Relaxed structures from a DFT study of Rh on In's site in In3AlAs4 (P-43m)

They can include metastable forms and reference structures, such as a clean host or a free molecule. Learned potentials proposed many of the starting structures, and made any amorphous part.

A periodic cell (Al6As24In17Rh, net moment 2 μB), relaxed in DD-RSH-CAM:
48
Lattice="-5.9727 -5.9727 5.9727 -5.9727 5.9727 5.9727 -5.9727 0 -11.9455" pbc="T T T"
In -8.855 0.037 -8.951
As -7.209 1.498 -7.458
As -10.48 -1.402 -7.433
Al -11.885 0.014 -5.979
In -8.863 2.972 -5.991
Al -11.932 5.959 -5.98
In -9.034 -3.003 -5.937
Al -5.962 -0.017 -5.94
As -10.47 1.447 -4.553
As -13.356 4.522 -4.559
As -10.69 -4.469 -4.459
As -13.154 -1.499 -4.465
As -7.437 -1.44 -4.537
As -4.551 1.428 -4.511
Rh -11.943 -2.99 -2.974
In -5.991 -2.999 -2.981
In -14.84 -0.057 -2.993
In -9.028 -0.06 -2.963
In -2.975 -0.006 -2.978
In -11.933 2.979 -2.976
In -5.98 2.985 -2.941
As -10.722 -1.503 -1.49
As -16.433 -1.436 -1.415
As -4.542 -1.442 -1.427
As -13.398 1.449 -1.399
As -7.424 1.381 -1.423
As -10.512 4.524 -1.394
In -9.035 -2.985 -0.041
Al -11.987 0.012 0.027
Al -5.959 -0.008 0.011
In -8.941 2.963 0.02
As -7.419 -1.451 1.401
As -10.513 1.411 1.444
As -4.5 1.42 1.434
As -7.382 4.527 1.447
As -13.39 -1.402 1.484
In -5.94 -2.989 2.96
In -15.014 0.039 2.995
In -8.947 -0.024 2.995
In -5.928 2.976 3
As -7.369 -4.545 4.53
As -7.381 1.412 4.546
As -10.479 -1.447 4.591
As -13.395 1.421 4.557
In -8.862 -2.985 6.027
Al -11.941 -0.007 5.984
In -8.956 2.964 5.968
As -10.473 1.382 7.413

A periodic cell (Al6As24In17Rh, charge -1, net moment 3 μB), relaxed in DD-RSH-CAM with forces of up to 0.10 eV/Å left:
48
Lattice="-5.9727 -5.9727 5.9727 -5.9727 5.9727 5.9727 -5.9727 0 -11.9455" pbc="T T T"
In -8.905 0.02 -8.914
As -7.291 1.504 -7.478
As -10.496 -1.425 -7.388
Al -5.986 0.016 -5.988
In -8.907 2.943 -5.996
Al -11.912 -5.954 -5.935
In -8.99 -3.03 -5.933
Al -11.943 -0.032 -5.931
As -13.262 -1.52 -4.453
As -7.409 -1.429 -4.549
As -10.495 1.424 -4.541
As -4.534 1.423 -4.54
As -13.364 4.54 -4.537
As -10.609 -4.464 -4.445
Rh -11.937 -2.988 -2.974
In -14.875 -0.05 -2.999
In -8.992 -0.05 -2.957
In -2.977 -0.002 -2.978
In -11.934 2.976 -2.976
In -5.968 2.983 -2.982
As -10.608 -1.518 -1.501
As -16.461 -1.425 -1.402
As -4.539 -1.439 -1.421
As -13.373 1.424 -1.412
As -7.399 1.407 -1.43
As -10.505 4.543 -1.416
In -8.99 -2.967 -0.032
Al -11.927 -0.031 -0.02
Al -5.961 0.002 0.017
In -8.948 2.973 0.004
As -13.373 -1.426 1.435
As -7.397 -1.444 1.427
As -10.51 1.413 1.433
As -4.515 1.419 1.443
As -7.386 4.532 1.442
In -5.954 -2.99 3
In -14.964 0.022 2.958
In -8.947 -0.011 2.996
In -11.954 2.98 2.983
In -5.939 2.982 3.01
As -13.381 1.419 4.549
As -7.39 -4.551 4.558
As -10.5 -1.442 4.566
As -7.383 1.413 4.559
In -8.907 -2.967 6.02
Al -11.938 0.001 5.978
In -8.949 2.973 5.984
As -10.497 1.408 7.421

A periodic cell (Al6As24In17Rh, charge +4), relaxed in DD-RSH-CAM:
48
Lattice="-5.9727 -5.9727 5.9727 -5.9727 5.9727 5.9727 -5.9727 0 -11.9455" pbc="T T T"
As -7.239 1.594 -7.528
As -10.498 -1.396 -7.407
Al -5.876 0.041 -6.012
In -8.972 3.024 -6.002
In -8.936 -2.944 -5.942
Al -11.873 -0.025 -5.922
As -7.345 -1.374 -4.596
As -10.471 1.425 -4.544
As -4.545 1.49 -4.549
As -13.366 4.53 -4.534
As -10.693 -4.355 -4.405
As -13.218 -1.575 -4.389
Rh -11.956 -2.978 -2.977
In -8.944 -0.036 -3.028
In -2.985 0 -2.992
In -11.939 2.955 -2.991
In -5.994 2.984 -2.961
In -14.933 -0.039 -2.935
As -10.673 -1.572 -1.586
As -16.545 -1.368 -1.368
As -4.54 -1.425 -1.432
As -13.41 1.437 -1.426
As -7.415 1.383 -1.426
As -10.513 4.527 -1.438
In -8.951 -3.012 -0.041
Al -12.01 -0.022 -0.049
Al -5.968 -0.009 -0.001
Al -0.095 0.056 0.039
In -8.951 2.95 0.003
As -13.395 -1.385 1.437
As -7.412 -1.435 1.392
As -10.519 1.346 1.377
As -7.396 4.539 1.435
As -4.578 1.445 1.452
In -2.978 0.017 2.937
In -11.904 2.976 2.94
In -5.942 -2.993 2.954
In -14.944 0.031 3.032
In -8.957 -0.024 2.987
In -6.001 2.976 3.037
As -7.398 -4.482 4.54
As -13.331 1.445 4.521
As -10.504 -1.427 4.579
As -7.387 1.347 4.595
In -8.967 -3.013 6.001
Al -11.951 -0.01 5.979
In -8.967 2.953 5.965
As -10.49 1.378 7.4

A periodic cell (Al6As24In17Rh, charge -4), relaxed in DD-RSH-CAM:
48
Lattice="-5.9727 -5.9727 5.9727 -5.9727 5.9727 5.9727 -5.9727 0 -11.9455" pbc="T T T"
As -7.391 -1.41 -10.506
In -8.864 0.045 -8.822
As -7.148 1.549 -7.562
As -10.504 -1.43 -7.358
In -8.838 2.854 -6.078
Al -6.08 -0.005 -5.992
In -9.074 -3.114 -5.872
Al -11.985 -0.025 -5.926
As -10.493 1.427 -4.564
As -4.552 1.401 -4.578
As -7.48 -1.454 -4.521
As -10.757 -4.435 -4.393
As -13.157 -1.551 -4.421
In -14.814 -0.068 -3.076
Rh -11.933 -2.956 -2.995
In -6.032 -2.977 -2.963
In -2.987 0.016 -2.988
In -11.943 2.951 -2.986
In -9.073 -0.074 -2.899
As -16.404 -1.454 -1.453
As -10.732 -1.549 -1.549
As -4.556 -1.418 -1.412
As -13.39 1.428 -1.407
As -7.386 1.429 -1.449
As -10.528 4.565 -1.435
In -9.064 -2.891 -0.08
Al -17.812 -0.014 0.019
Al -11.899 -0.021 -0.039
Al -5.962 0.042 0.037
In -8.963 2.991 -0.028
As -13.382 -1.436 1.383
As -7.408 -1.422 1.429
As -4.458 1.421 1.437
As -7.39 4.552 1.414
As -10.528 1.466 1.451
In -11.938 -2.967 2.946
In -15.021 0.039 2.851
In -5.978 -2.966 3.028
In -8.955 0.033 2.992
In -5.91 2.997 2.963
As -13.457 1.421 4.535
As -7.379 1.468 4.53
As -7.391 -4.578 4.576
As -10.511 -1.421 4.551
Al -11.957 0.042 5.941
In -8.847 -2.894 6.047
In -8.954 2.993 5.998
As -10.531 1.432 7.421

A periodic cell (Al6As24In17Rh, charge -3, net moment 1 μB), relaxed in DD-RSH-CAM:
48
Lattice="-5.9727 -5.9727 5.9727 -5.9727 5.9727 5.9727 -5.9727 0 -11.9455" pbc="T T T"
In -8.835 0.038 -8.861
As -7.169 1.541 -7.53
As -10.507 -1.41 -7.403
Al -6.101 -0.007 -5.963
In -8.824 2.883 -6.033
In -9.082 -3.072 -5.914
Al -11.967 -0.018 -5.94
As -10.488 1.437 -4.565
As -13.351 4.544 -4.559
As -10.721 -4.498 -4.487
As -7.5 -1.459 -4.503
As -4.577 1.407 -4.55
As -13.089 -1.565 -4.412
In -14.775 -0.086 -3.067
Rh -11.811 -3.001 -2.965
In -2.989 0.015 -2.99
In -11.936 2.961 -2.985
In -6.046 -2.976 -2.943
In -9.074 -0.05 -2.901
As -16.382 -1.472 -1.468
As -10.726 -1.464 -1.479
As -4.551 -1.425 -1.415
As -13.389 1.443 -1.405
As -7.394 1.425 -1.429
As -10.547 4.555 -1.396
In -9.089 -2.915 -0.061
Al -17.824 -0.05 -0.037
Al -11.927 0.027 0.025
Al -5.955 0.029 0.03
In -8.963 2.986 -0.004
As -13.384 -1.412 1.446
As -7.411 -1.44 1.412
As -4.445 1.412 1.425
As -7.386 4.541 1.431
As -10.525 1.474 1.488
In -15.05 0.033 2.913
In -11.935 -2.963 2.997
In -5.954 -2.983 2.991
In -8.945 0.01 2.996
In -5.894 2.977 2.957
As -7.377 -4.57 4.548
As -7.37 1.454 4.525
As -10.48 -1.43 4.583
As -13.46 1.416 4.56
Al -11.954 0.023 5.96
In -8.95 2.978 5.982
In -8.807 -2.911 6.06
As -10.493 1.399 7.417

A periodic cell (Al6As24In17Rh, charge +3, net moment 1 μB), relaxed in DD-RSH-CAM:
48
Lattice="-5.9727 -5.9727 5.9727 -5.9727 5.9727 5.9727 -5.9727 0 -11.9455" pbc="T T T"
As -7.259 1.587 -7.535
As -10.495 -1.397 -7.42
In -8.957 -2.939 -5.955
Al -5.886 0.046 -6.013
In -8.956 3.03 -5.989
Al -11.874 -0.023 -5.936
As -7.361 -1.378 -4.601
As -10.478 1.432 -4.549
As -4.546 1.474 -4.536
As -13.374 4.529 -4.541
As -10.673 -4.365 -4.397
As -13.22 -1.577 -4.396
Rh -11.956 -2.977 -2.977
In -8.953 -0.035 -3.03
In -2.984 -0.003 -2.99
In -11.941 2.973 -2.988
In -5.991 2.986 -2.954
In -14.925 -0.036 -2.936
As -10.67 -1.576 -1.578
As -16.53 -1.372 -1.363
As -4.543 -1.432 -1.438
As -13.406 1.441 -1.42
As -7.425 1.385 -1.431
As -10.508 4.529 -1.431
In -8.955 -3.027 -0.036
Al -12.012 -0.022 -0.037
Al -5.975 -0.013 -0.007
Al -0.086 0.057 0.043
In -8.948 2.958 0.008
As -7.42 -1.439 1.392
As -10.515 1.357 1.38
As -4.582 1.439 1.447
As -7.394 4.536 1.439
As -13.398 -1.389 1.451
In -5.944 -2.991 2.947
In -2.967 0.029 2.934
In -11.914 2.981 2.933
In -14.954 0.04 3.037
In -8.955 -0.023 2.986
In -5.992 2.984 3.039
As -7.395 -4.498 4.529
As -13.327 1.44 4.525
As -10.495 -1.433 4.578
As -7.39 1.359 4.589
In -8.96 -3.026 5.999
Al -11.942 -0.013 5.983
In -8.967 2.959 5.959
As -10.48 1.38 7.402

A periodic cell (Al6As24In17Rh), relaxed in DD-RSH-CAM:
48
Lattice="-5.9727 -5.9727 5.9727 -5.9727 5.9727 5.9727 -5.9727 0 -11.9455" pbc="T T T"
In -8.824 0.09 -8.988
As -7.168 1.669 -7.606
As -10.441 -1.374 -7.456
As -10.471 4.481 -7.429
In -9.028 -3.003 -5.969
Al -5.971 0.077 -6.021
In -8.85 2.977 -6.007
Al -11.861 -0.083 -5.903
As -10.744 -4.525 -4.599
As -7.454 -1.377 -4.59
As -10.455 1.435 -4.554
As -4.573 1.444 -4.514
As -13.106 -1.683 -4.343
Rh -11.615 -2.992 -2.965
In -6.025 -2.935 -2.981
In -14.803 -0.121 -2.985
In -2.999 -0.009 -2.995
In -11.936 2.975 -2.993
In -9.064 -0.091 -2.936
In -6.006 2.983 -2.925
As -10.786 -1.436 -1.355
As -4.545 -1.437 -1.414
As -13.387 1.439 -1.404
As -7.454 1.371 -1.417
As -10.535 4.546 -1.411
In -9.036 -2.96 -0.014
Al -5.977 -0.014 0.01
In -8.963 2.982 0.013
Al -11.996 0.085 0.125
As -7.417 -1.442 1.426
As -4.524 1.409 1.415
As -13.412 -1.391 1.508
As -10.508 1.468 1.506
As -7.391 4.515 1.454
In -5.92 -2.987 2.96
In -8.957 -0.024 3.027
In -15.06 0.078 2.968
In -5.961 2.915 3.006
As -7.384 -4.545 4.499
As -13.422 1.443 4.548
As -10.487 -1.462 4.613
As -7.371 1.345 4.62
Al -5.982 5.896 5.87
In -8.854 -3.005 6.04
Al -11.956 -0.001 5.985
In -8.969 2.942 5.979
As -10.457 1.347 7.435
As -7.388 4.518 7.369

A periodic cell (Al6As24In17Rh, charge -2), relaxed in DD-RSH-CAM:
48
Lattice="-5.9727 -5.9727 5.9727 -5.9727 5.9727 5.9727 -5.9727 0 -11.9455" pbc="T T T"
In -8.788 0.062 -8.892
As -7.094 1.517 -7.497
Al -11.921 0.018 -5.982
In -8.779 2.904 -6.031
In -9.123 -3.053 -5.916
Al -6.079 -0.04 -5.919
As -10.462 1.456 -4.575
As -10.78 -4.544 -4.524
As -7.525 -1.473 -4.489
As -4.591 1.41 -4.521
As -13.011 -1.537 -4.441
In -14.74 -0.103 -3.056
Rh -11.756 -2.998 -2.975
In -2.992 0.01 -2.988
In -11.935 2.964 -2.985
In -6.053 -2.985 -2.936
In -9.108 -0.064 -2.9
In -5.973 3.002 -2.936
As -16.36 -1.489 -1.476
As -10.807 -1.432 -1.431
As -4.555 -1.431 -1.419
As -7.419 1.394 -1.419
As -13.411 1.46 -1.39
As -10.552 4.533 -1.375
In -9.122 -2.934 -0.06
Al -5.953 0.015 0.03
In -8.957 2.974 0.011
Al -11.98 0.067 0.082
As -7.424 -1.454 1.397
As -4.436 1.413 1.419
As -7.386 4.535 1.44
As -13.4 -1.399 1.496
As -10.521 1.469 1.504
In -5.934 -2.986 2.962
In -15.09 0.04 2.95
In -8.944 -0.012 3.001
In -5.891 2.969 2.953
As -7.364 -4.564 4.523
As -4.511 -1.387 4.502
As -7.373 1.451 4.516
As -10.467 -1.444 4.608
As -13.469 1.415 4.57
Al -5.912 5.879 5.889
Al -11.957 0.01 5.97
In -8.964 2.963 5.972
In -8.768 -2.93 6.069
As -10.47 1.368 7.418
As -7.383 4.522 7.372

A periodic cell (Al6As24In17Rh, charge -2, net moment 2 μB), relaxed in DD-RSH-CAM:
48
Lattice="-5.9727 -5.9727 5.9727 -5.9727 5.9727 5.9727 -5.9727 0 -11.9455" pbc="T T T"
In -8.849 0.055 -8.901
As -7.196 1.566 -7.553
As -10.483 -1.408 -7.411
Al -6.065 0.028 -5.991
In -8.853 2.901 -6.034
In -9.045 -3.054 -5.935
Al -11.951 -0.053 -5.92
As -10.664 -4.567 -4.553
As -10.485 1.428 -4.553
As -7.484 -1.422 -4.53
As -4.572 1.413 -4.536
As -13.153 -1.588 -4.4
Rh -11.646 -2.987 -2.971
In -14.812 -0.092 -3.049
In -2.989 0.002 -2.993
In -11.933 2.966 -2.986
In -5.973 2.993 -2.961
In -6.043 -2.955 -2.95
In -9.056 -0.049 -2.901
As -16.417 -1.479 -1.465
As -10.681 -1.413 -1.375
As -4.546 -1.43 -1.415
As -13.392 1.434 -1.418
As -7.415 1.42 -1.415
As -10.543 4.551 -1.399
In -9.054 -2.93 -0.017
Al -5.969 0.005 0.018
In -8.973 2.984 0.015
Al -11.961 0.053 0.075
As -7.405 -1.444 1.435
As -4.477 1.399 1.405
As -7.382 4.524 1.441
As -13.397 -1.433 1.46
As -10.529 1.473 1.508
In -15.026 0.022 2.94
In -5.938 -2.988 2.989
In -8.953 -0.007 3.009
In -5.906 2.944 2.967
As -7.387 -4.558 4.533
As -10.491 -1.446 4.588
As -13.446 1.429 4.561
As -7.366 1.411 4.55
Al -5.928 5.902 5.912
In -8.841 -2.938 6.048
Al -11.955 0.013 5.971
In -8.951 2.961 5.972
As -10.486 1.394 7.416
As -7.393 4.529 7.391

A periodic cell (Al6As24In17Rh, charge -1, net moment 1 μB), relaxed in DD-RSH-CAM with forces of up to 0.12 eV/Å left:
48
Lattice="-5.9727 -5.9727 5.9727 -5.9727 5.9727 5.9727 -5.9727 0 -11.9455" pbc="T T T"
In -8.814 0.071 -8.925
As -7.126 1.576 -7.555
Al -6.035 0.016 -5.975
In -8.809 2.928 -6.031
In -9.075 -3.027 -5.943
Al -11.901 -0.028 -5.941
As -10.746 -4.568 -4.579
As -10.46 1.45 -4.568
As -7.489 -1.427 -4.536
As -4.586 1.423 -4.522
As -13.061 -1.589 -4.394
Rh -11.616 -2.988 -2.979
In -6.041 -2.96 -2.956
In -14.779 -0.106 -3.025
In -3 0.002 -2.991
In -11.936 2.972 -2.992
In -9.077 -0.06 -2.92
In -5.986 2.993 -2.933
As -16.4 -1.494 -1.468
As -10.775 -1.398 -1.38
As -4.552 -1.434 -1.415
As -7.431 1.388 -1.415
As -13.404 1.454 -1.4
As -10.545 4.536 -1.39
In -9.081 -2.944 -0.034
Al -5.964 0.001 0.022
In -8.96 2.979 0.014
Al -11.995 0.09 0.11
As -7.421 -1.45 1.413
As -4.478 1.409 1.42
As -7.391 4.526 1.449
As -13.405 -1.402 1.494
As -10.514 1.473 1.51
In -5.932 -2.99 2.967
In -15.067 0.043 2.96
In -8.952 -0.021 3.015
In -5.927 2.941 2.977
As -7.382 -4.556 4.517
As -4.501 -1.385 4.501
As -10.478 -1.453 4.612
As -13.45 1.43 4.559
As -7.374 1.4 4.563
Al -5.961 5.87 5.873
Al -11.96 0.003 5.978
In -8.97 2.949 5.973
In -8.81 -2.96 6.064
As -10.472 1.361 7.424
As -7.398 4.517 7.375
